Task: estimate the HSE06-D3(BJ)//r²SCAN+rVV10 result for the reaction Al (adatom) + Ga (top layer) → Al (top layer) + Ga (adatom) (an adatom's exchange into the top layer) on clean GaN (11-20) (surface cell area 1.14 nm²) (remark: not checked against measurements; its electronic state is in doubt).
Answer: activation barrier 1.36 eV and reverse barrier 3.04 eV

Q: What does PBE0-D3(BJ) on r²SCAN+rVV10 geometries give for the reaction Si-O + HF → Si-F + H-O of one molecule with one Si-O bond in amorphous Hf2Si2O5N2 (mean over 2 typical bonds) (remark: barely checked against measurements; a learned potential made the glass; probably about 0.2 eV too low, to judge by coupled cluster on molecules; the search is unsure in glasses with a metal; many such bonds gave no path; the molecule may have easier ways to react; at some sites the attacked bond doesn't fully break; at some sites a higher saddle may lie on the way; at some sites it includes the molecule's move from another atom, where it may react more easily)?
A: The activation barrier (from the molecule's lowest state beside the bond) is 1.34 eV.

Q: What does ωB97M-V//r²SCAN+rVV10 give for the reaction C2H5* → H* + C2H4(g) (β-hydride elimination; the group's β H atom goes to the Si atom that bore the alkyl) at two neighbouring atoms of a step's edge (Si-C2H5 and Si-H) on otherwise hydrogen-terminated 4H-SiC(000-1) surface with steps one bilayer high (surface cell area 2.62 nm²) (remark: not checked against measurements)?
A: The activation barrier is 3.54 eV and the reverse barrier (from the adsorbed products) is 2.50 eV.

Task: estimate the rev-vdW-DF2//r²SCAN+rVV10 result for the reaction Zr(NMe2)4 → Zr(NMe2)3* + NMe2* (Zr(NMe2)4 = tetrakis(dimethylamido)zirconium) on amorphous Al2O3 with 7.2 OH per nm² (1.11 nm² cell) (remark: r2SCAN+rVV10 missed its lab check on barriers; crowded by its periodic images; includes a surface proton's move; one patch of a glass that a learned potential made; other bonds change too; the saddle may be that of another motion; the slab has a lower form).
Answer: activation barrier (from the adsorbed state) 1.00 eV

Task: estimate the r²SCAN+rVV10 result for the reaction CH3(g) + H* → CH4(g) (abstraction by a radical) at a surface Al atom on H-covered AlN(0001) (H on three top atoms in four, 1.00 nm² cell) (remark: this method missed its lab check on barriers).
Answer: activation barrier (from the adsorbed state) 0.45 eV, transition-state energy (relative to the separated reactants) -0.62 eV, reverse barrier (from the adsorbed products) 0.93 eV and overall barrier (largest rise from any state to a later one, desorption included) 0.59 eV

Q: What does HSE06-D3(BJ)//r²SCAN+rVV10 give for the reaction B (adatom) + Si (top layer) → B (top layer) + Si (adatom) (an adatom's exchange into the top layer) on clean Si0.75Ge0.25(001)-2×1, strained to the lattice of Si (−1.0%) (2.36 nm² cell) (remark: not checked against measurements; one random arrangement of the alloy)?
A: The activation barrier is 0.95 eV and the reverse barrier is 1.26 eV.

Q: What does rev-vdW-DF2//r²SCAN+rVV10 give for the ligand transfer F* + Zn(C2H5)2 → C2H5* + ZnF(C2H5), which hands C2H5 to a top Hf atom (originally bonded to 5 F and 1 O) on amorphous HfO2 film surface carrying 6.7 fluorine atoms per nm² (surface unit cell of 1.19 nm²) (remark: r2SCAN+rVV10 missed its lab check on barriers; a higher saddle may lie on the way; one patch of a glass that a learned potential made; the barrier may be largely the molecule's release from another site; the surface is metastable, as it has a lower form)?
A: The activation barrier (from the adsorbed state) is 1.18 eV, the transition-state energy (relative to the separated reactants) is 0.38 eV, the reverse barrier (from the adsorbed products) is 0.27 eV and the overall barrier (largest rise from any state to a later one, desorption included) is 1.81 eV.

Q: What does rev-vdW-DF2//r²SCAN+rVV10 give for the etch step (*Si)2SiBr2 → the surface without it + SiBr2(g) (SiBr2 leaving; once the site has reacted with 1 HBr) on Si(100) 2×1 with both atoms of every dimer bearing one Br (surface unit cell of 1.18 nm²) (remark: r2SCAN+rVV10 missed its lab check on barriers; includes the strain of a crowded layer)?
A: The activation barrier is 1.50 eV, the reverse barrier (from the adsorbed products) is 0.17 eV and the overall barrier (largest rise from any state to a later one, desorption included) is 1.83 eV.

Task: estimate the r²SCAN+rVV10 result for the reaction O-H* + SnMe(NMe2)3 → O-SnMe(NMe2)2* + HNMe2 (first ligand exchange) on hydroxylated wurtzite ZnO(0001) (5.6 bridging OH nm⁻²) (surface cell area 1.08 nm²) (remark: this method missed its lab check on barriers; the polar slab has an unscreened field).
Answer: activation barrier (from the adsorbed state) 0.28 eV, transition-state energy (relative to the separated reactants) -1.80 eV, reverse barrier (from the adsorbed products) 0.50 eV and overall barrier (largest rise from any state to a later one, desorption included) 0.53 eV

Q: What does rev-vdW-DF2//r²SCAN+rVV10 give for the reaction Ge-H* + MoO2Cl2 → Ge-MoO2Cl* + HCl (ligand exchange on a hydrogen-ended surface) on H-covered Ge(100)-(2×1) at 1 ML (one H per dimer atom) (surface cell area 1.28 nm²) (remark: not checked against measurements)?
A: The activation barrier (from the adsorbed state) is 1.05 eV, the transition-state energy (relative to the separated reactants) is 0.67 eV, the reverse barrier (from the adsorbed products) is 0.46 eV and the overall barrier (largest rise from any state to a later one, desorption included) is 1.05 eV.

Q: What does HSE06-D3(BJ)//r²SCAN+rVV10 give for the etch step (*O)2(*S)SiF + HF(g) + H2O(g) → (*O)2SiF2 + *SH + H2O(g) (HF breaking the Si-S back bond, with H2O as the proton's relay; S in place of one of the site's O neighbours) on OH-terminated SiO2(101) (α-cristobalite, single silanols, 4.9 OH nm⁻²) (1.63 nm² supercell) (remark: r2SCAN+rVV10 missed its lab check on barriers)?
A: The activation barrier (from the adsorbed state) is 1.10 eV, the transition-state energy (relative to the separated reactants) is -0.15 eV, the reverse barrier (from the adsorbed products) is 0.24 eV and the overall barrier (largest rise from any state to a later one, desorption included) is 1.29 eV.

Task: estimate the HSE06-D3(BJ)//r²SCAN+rVV10 result for the etch step (*N)2(*NH)Si(NH2) + HF(g) + HF(g) → (*N)(*NH)SiF(NH2) + *NH + HF(g) (HF breaking the Si-N back bond (to *N), with a second HF as the proton's relay) on amorphous Si3N4 surface terminated with 4.3 NH2 and 4.3 NH per nm² (reaction site: Si, initial bonds to N: 1.71, 1.71, 1.81 and 1.85 Å, bond broken: 1.81 Å, cell area: 1.16 nm²) (remark: r2SCAN+rVV10 missed its lab check on barriers; a higher saddle may lie on the way; a lower adsorbed state, with the proton already passed, may exist; a proton is already shared or passed in the adsorbed state; its edge-sharing tetrahedra may be unusually reactive; one patch of a glass that a learned potential made; one site of one small amorphous model; the surface is metastable, as it has a lower form).
Answer: activation barrier (from the adsorbed state) 1.49 eV

Q: What does rev-vdW-DF2//r²SCAN+rVV10 give for the ligand transfer F* + AlCl(CH3)2 → CH3* + AlFCl(CH3), which hands CH3 to a top Sn atom (originally bonded to 5 O and 1 F) on fluorinated rutile SnO2(110) surface with F coverage of 9.3 nm⁻² (surface unit cell of 1.29 nm²) (remark: r2SCAN+rVV10 missed its lab check on barriers; a barrierless path may exist; a higher saddle may lie on the way; a lower path may exist; its electronic state is in doubt; much of the barrier may be the way back from a partly reacted state; other bonds change too; sensitive to the slab's thickness; the path was followed in a higher electronic state)?
A: The activation barrier (from the start of the path) is 2.08 eV.

Q: What does r²SCAN+rVV10 give for the etch step ClF3(g) → Cl (on 3 W) + 3 F (each on 3 W) (ClF3 breaking its Cl-F bond) on bare WC(0001), ending in W (0.88 nm² cell) (remark: not checked against measurements; no saddle was found)?
A: The activation barrier (from the start of the path) is 0.00 eV.

Task: estimate the r²SCAN+rVV10 result for the reaction AlMe2* → AlMe* + Me* (further dissociation; following AlMe3 → AlMe2* + Me*; the grafted Al is bonded to three Ru of the surface) on bare Ru(0001) (1.01 nm² cell) (remark: not checked against measurements; a higher saddle may lie on the way; a ligand had already left the adsorbed group, unlike in the equation; the starting fragment isn't quite the equation's; the surface rearranged as it relaxed).
Answer: activation barrier 0.91 eV

Q: What does HSE06-D3(BJ)//r²SCAN+rVV10 with a ωB97M-V cluster correction give for the reaction Si2H6(g) → SiH3* + SiH3* (dissociative adsorption) at the two atoms of one dimer (bare Si and bare Si) on H-precovered Si0.25Ge0.75(001)-(2×1), reaction site excepted (surface cell area 2.51 nm²) (remark: r2SCAN+rVV10 missed its lab check on barriers; one random arrangement of the alloy)?
A: The activation barrier (from the adsorbed state) is 0.74 eV, the transition-state energy (relative to the separated reactants) is 0.17 eV, the reverse barrier is 2.93 eV and the overall barrier (largest rise from any state to a later one) is 0.74 eV.

Q: What does optB88-vdW//r²SCAN+rVV10 give for the reaction AlMe3 → AlMe2* + Me* (AlMe3 = trimethylaluminium) on clean (110) surface of molybdenum (1.12 nm² surface unit cell) (remark: r2SCAN+rVV10 missed its lab check on barriers; a lower path may exist; a lower, reacted state exists)?
A: The activation barrier (from the adsorbed state) is 0.03 eV.

Task: estimate the r²SCAN+rVV10 result for the reaction SiH2Cl2(g) → SiHCl2* + H* (dissociative adsorption) at the two atoms of one dimer (bare Si and bare Si) on clean Si(001)-(2×1) surface with a nearby P atom in the nearest equivalent top site without a bond to the reaction site (surface cell area 2.36 nm²) (remark: this method missed its lab check on barriers).
Answer: activation barrier (from the adsorbed state) 0.24 eV, transition-state energy (relative to the separated reactants) -0.21 eV, reverse barrier 2.20 eV and overall barrier (largest rise from any state to a later one) 0.24 eV

Task: estimate the r²SCAN+rVV10 result for the reaction [C2H5O]* + Ru(dmbd)(CO)3 → [C2H5O]Ru(dmbd)(CO)2* + CO (Ru(dmbd)(CO)3 = tricarbonyl(2,3-dimethylbutadiene)ruthenium) at a full inhibitor layer of ethanol (bound by EtOH → C2H5O* + ½ H2; 6.7 per nm²), less one molecule per cell, on bare TiN(100) (1.78 nm² cell) (remark: not checked against measurements; a higher saddle may lie on the way; an unconfirmed saddle; its electronic state is in doubt).
Answer: activation barrier (from the adsorbed state) 2.63 eV

Task: estimate the HSE06-D3(BJ)//r²SCAN+rVV10 result for the reaction O-H* + SiMe3(NMe2) → O-SiMe3* + HNMe2 (SiMe3(NMe2) = (dimethylamino)trimethylsilane) on wz-CoO(0001) with 5.7 bridging OH nm⁻², as a model of the native oxide on cobalt (1.40 nm² surface unit cell) (remark: r2SCAN+rVV10 missed its lab check on barriers; a lower path may exist; the saddle may be that of another motion).
Answer: activation barrier (from the adsorbed state) 1.14 eV and transition-state energy (relative to the separated reactants) 0.34 eV

Q: What does r²SCAN+rVV10 give for the reaction O-H* + Hf(NO3)4 → O-Hf(NO3)3* + HNO3 on amorphous MoO3 with 4.1 OH per nm² (a model of molybdenum's native oxide) (1.46 nm² cell) (remark: this method missed its lab check on barriers; one patch of a glass that a learned potential made)?
A: The activation barrier (from the adsorbed state) is 0.58 eV and the transition-state energy (relative to the separated reactants) is -0.68 eV.

Q: What does r²SCAN+rVV10 give for the reaction Mo(MeCp)(CO)2(NO) → Mo(MeCp)(CO)(NO)* + CO* (Mo(MeCp)(CO)2(NO) = dicarbonyl(methylcyclopentadienyl)(nitrosyl)molybdenum) on clean (111) surface of copper (0.88 nm² surface unit cell) (remark: this method missed its lab check on barriers; a lower path may exist; the saddle may be that of another motion)?
A: The activation barrier (from the adsorbed state) is 0.70 eV and the transition-state energy (relative to the separated reactants) is -0.58 eV.

Task: estimate the rev-vdW-DF2//r²SCAN+rVV10 result for the reaction BCl3(g) + H* → BCl2* + HCl(g) (exchange with a surface group; the two bonds swap partners) at a surface Ge atom next to Ge on hydrogen-passivated silicon (001) surface with 2×1 periodicity (surface cell area 2.36 nm²) (remark: not checked against measurements).
Answer: activation barrier (from the adsorbed state) 1.29 eV, transition-state energy (relative to the separated reactants) 1.04 eV, reverse barrier (from the adsorbed products) 0.69 eV and overall barrier (largest rise from any state to a later one, desorption included) 1.29 eV

Task: estimate the ωB97M-V//r²SCAN+rVV10 result for the reaction O-H* + MoO2Cl2 → O-MoO2Cl* + HCl (first ligand exchange) on GaAs(110) with Ga-OH and As-H surface groups, one on each top Ga and As atom (surface cell area 1.35 nm²) (remark: r2SCAN+rVV10 missed its lab check on barriers).
Answer: activation barrier (from the adsorbed state) 0.68 eV, transition-state energy (relative to the separated reactants) -0.55 eV, reverse barrier (from the adsorbed products) 0.17 eV and overall barrier (largest rise from any state to a later one, desorption included) 0.73 eV